We ran mBJ on a Co atom occupying a Ge lattice site (Co(Ge)) (4-fold site) in germanium nitride (Ge3N4) [#141] (substitution level 1/12) and found that its total spin magnetic moment of the cell is 1 Bohr magnetons and its highest spin magnetic moment among all atomic sites is 1.847 Bohr magnetons.
When a Re atom occupying an Os lattice site (Re(Os)) in H6 Li4 Os1 [#167] (substitution level 1/4) is calculated with SCAN, the total spin magnetic moment of the cell is 1 Bohr magnetons and the highest spin magnetic moment among all atomic sites is 0.759 Bohr magnetons.
We ran rVV10 on a Sb atom occupying a Si lattice site (Sb(Si)) in orthorhombic silicon diselenide [#72] (substitution level 1/16) and found that its total spin magnetic moment of the cell is 1 Bohr magnetons and its highest spin magnetic moment among all atomic sites is 0.177 Bohr magnetons.
When a neutral N interstitial in Sc2In3AlN6 [Cm] (24-atom cell) is calculated with DFT (PBEsol) (remark: doubtful: the moment doesn't fit the electron count, so bands are partly filled on this k-mesh), the total spin magnetic moment of the cell is 0.875 Bohr magnetons and the highest spin magnetic moment among all atomic sites is 0.204 Bohr magnetons.
We ran optB86b-vdW on Mg on a lattice site (Mg(Si)) (site 3 of 3) in open-framework silicon (Si24) (substitution level 1/60) (remark: doubtful: the moment doesn't fit the electron count, so bands are partly filled on this k-mesh) and found that its total spin magnetic moment of the cell is 0.524 Bohr magnetons and its highest spin magnetic moment among all atomic sites is 0.053 Bohr magnetons.
We ran DFT (PBEsol) on an In atom occupying a Gd lattice site (In(Gd)) in Cu1 Gd1 O2 [#194] (substitution level 1/8) and found that its total spin magnetic moment of the cell is 49 Bohr magnetons and its highest spin magnetic moment among all atomic sites is 6.840 Bohr magnetons.
When a neutral F vacancy in a sheet of ZrP2O6F2 (33-atom cell) is calculated with WC, the total spin magnetic moment of the cell is 1 Bohr magnetons and the highest spin magnetic moment among all atomic sites is 0.268 Bohr magnetons.
We ran r2SCAN+rVV10 on Pt substituting for Cu in CuPN2 [I-42d] (1 in 8) and found that its total spin magnetic moment of the cell is 1 Bohr magnetons and its highest spin magnetic moment among all atomic sites is 0.510 Bohr magnetons.
When a Ba atom occupying a K lattice site (Ba(K)) in a sheet of Br4 K1 O1 Os1 (substitution level 1/4) is calculated with DFT (PBEsol) (remark: doubtful: the cells may be in different spin or electronic states, so their differences needn't come from the stated change), the total spin magnetic moment of the cell is 0.000 Bohr magnetons.
When a neutral Mg vacancy in MgAg2SiS4 [I-42m] (32-atom cell) is calculated with DFT (LDA), the total spin magnetic moment of the cell is 0.000 Bohr magnetons and the highest spin magnetic moment among all atomic sites is 0.000 Bohr magnetons.
When a Sb atom occupying a Mg lattice site (Sb(Mg)) in cubic perovskite rubidium magnesium chloride (substitution level 1/7) is calculated with HISS, the total spin magnetic moment of the cell is 1 Bohr magnetons.
When a Nb atom occupying a Sn lattice site (Nb(Sn)) in Ca1 La2 O6 Sn1 [#148] (substitution level 1/4) is calculated with DFT (PBEsol), the total spin magnetic moment of the cell is 1 Bohr magnetons and the highest spin magnetic moment among all atomic sites is 0.331 Bohr magnetons.
We ran PBEsol+U on the neutral Ni vacancy (V(Ni)) in Ni1 O6 Sr4 [#167] (supercell of 44 atoms) and found that its total spin magnetic moment of the cell is 4 Bohr magnetons and its highest spin magnetic moment among all atomic sites is 0.430 Bohr magnetons.
When a Te atom occupying a Cl lattice site (Te(Cl)) (site 1 of 2) in Au1 Cl2 Cs4 H1 [#10] (substitution level 1/8) is calculated with DFT (PBEsol), the total spin magnetic moment of the cell is 1 Bohr magnetons and the highest spin magnetic moment among all atomic sites is 0.520 Bohr magnetons.
We ran DFT (r2SCAN) on a Sn atom occupying a Nb lattice site (Sn(Nb)) in lithium orthoniobate (Li3NbO4) [#217] (substitution level 1/4) and found that its total spin magnetic moment of the cell is 1 Bohr magnetons and its highest spin magnetic moment among all atomic sites is 0.194 Bohr magnetons.
We ran HSEsol on a neutral N interstitial defect (N(i)) in Co6 Ir1 Pt1 [#187] (supercell of 24 atoms) (remark: doubtful: the cells may be in different spin or electronic states, so their differences needn't come from the stated change) and found that its total spin magnetic moment of the cell is 40.26 Bohr magnetons.
We ran r2SCAN+D3(BJ) on a Sb atom occupying a Te lattice site (Sb(Te)) (next to 3 Cd and 1 Mg) in Cd3 Mg3 S4 Te2 [#156] (substitution level 1/8) (remark: doubtful: the moment doesn't fit the electron count, so bands are partly filled on this k-mesh) and found that its total spin magnetic moment of the cell is 0.556 Bohr magnetons and its highest spin magnetic moment among all atomic sites is 0.167 Bohr magnetons.
When a Nb atom occupying a W lattice site (Nb(W)) in copper tungstate (CuWO4) [#14] (substitution level 1/4) is calculated with DFT (r2SCAN) (remark: not the ground state), the total spin magnetic moment of the cell is 4.986 Bohr magnetons and the highest spin magnetic moment among all atomic sites is 0.926 Bohr magnetons.
We ran DFT (LDA) on the neutral As vacancy (V(As)) in Al5 As2 P3 [#5] (supercell of 30 atoms) (remark: doubtful: the moment doesn't fit the electron count, so bands are partly filled on this k-mesh) and found that its total spin magnetic moment of the cell is 0.871 Bohr magnetons and its highest spin magnetic moment among all atomic sites is 0.186 Bohr magnetons.
We ran LC-ωPBE on a vanadium atom occupying an Ag lattice site in delafossite silver indium oxide [#166] (substitution level 1/13) and found that its total spin magnetic moment of the cell is 2 Bohr magnetons and its highest spin magnetic moment among all atomic sites is 1.888 Bohr magnetons.
When neutral antisite P on the Al sublattice (P(Al)) (site 2 of 7) in Al7 As2 P5 [#8] (supercell of 42 atoms) is calculated with revTPSS, the total spin magnetic moment of the cell is 0.000 Bohr magnetons and the highest spin magnetic moment among all atomic sites is 0.000 Bohr magnetons.
When a Ce atom occupying a La lattice site (Ce(La)) in lanthanum niobate (LaNbO4) [#88] (dopant: Ce, 10%) is calculated with DFT (r2SCAN), the total spin magnetic moment of the cell is 1 Bohr magnetons and the highest spin magnetic moment among all atomic sites is 0.944 Bohr magnetons.
When a Cu atom occupying a Ca lattice site (Cu(Ca)) in calcium fluoride (CaF2) [#225] (substitution level 1/8) is calculated with DFT (PBEsol), the total spin magnetic moment of the cell is 1 Bohr magnetons and the highest spin magnetic moment among all atomic sites is 0.725 Bohr magnetons.
When C substituting for N in GaAl3N4 [I-42m] (1 in 20) is calculated with DFT (LDA), the total spin magnetic moment of the cell is 1 Bohr magnetons and the highest spin magnetic moment among all atomic sites is 0.180 Bohr magnetons.
When a Sb atom occupying a Co lattice site (Sb(Co)) in L21 Co2FeSi (substitution level 1/16) is calculated with DFT (r2SCAN) (remark: doubtful), the total spin magnetic moment of the cell is 46.98 Bohr magnetons.
When a Lu atom occupying a Ti lattice site (Lu(Ti)) in half-Heusler TiPtGe [#216] (substitution level 1/8) is calculated with LAK (remark: doubtful: the moment doesn't fit the electron count, so bands are partly filled on this k-mesh), the total spin magnetic moment of the cell is 0.559 Bohr magnetons and the highest spin magnetic moment among all atomic sites is 0.076 Bohr magnetons.
When a F atom occupying an O lattice site (F(O)) in Au1 Ba2 O6 Sc1 [#225] (substitution level 1/24) is calculated with mBEEF, the total spin magnetic moment of the cell is 1 Bohr magnetons and the highest spin magnetic moment among all atomic sites is 0.402 Bohr magnetons.
When a Sb atom occupying a Cr lattice site (Sb(Cr)) in Ba1 Cr1 S3 [#194] (substitution level 1/6) is calculated with OFR2 (remark: doubtful: the result may owe much to the strain of another method's geometry), the total spin magnetic moment of the cell is 9.035 Bohr magnetons.
When a neutral I vacancy (site 1 of 2) in a sheet of ZrI2 (36-atom cell) is calculated with DFT (r2SCAN), the total spin magnetic moment of the cell is 1 Bohr magnetons and the highest spin magnetic moment among all atomic sites is 0.448 Bohr magnetons.
We ran DFT (r2SCAN) on a H atom occupying an O lattice site (H(O)) (next to 4 Al) in CaTi2O4-type magnesium aluminate (substitution level 1/40) and found that its total spin magnetic moment of the cell is 1 Bohr magnetons and its highest spin magnetic moment among all atomic sites is 0.096 Bohr magnetons.
When an In atom occupying a Fe lattice site (In(Fe)) in Fe1 O3 Rb3 [#12] (substitution level 1/4) is calculated with r2SCAN+rVV10, the total spin magnetic moment of the cell is 5 Bohr magnetons and the highest spin magnetic moment among all atomic sites is 3.724 Bohr magnetons.
When the neutral Cu vacancy (V(Cu)) in Al4 Cu1 In1 O8 [#216] (supercell of 56 atoms) is calculated with LMBJ, the total spin magnetic moment of the cell is 1 Bohr magnetons and the highest spin magnetic moment among all atomic sites is 0.313 Bohr magnetons.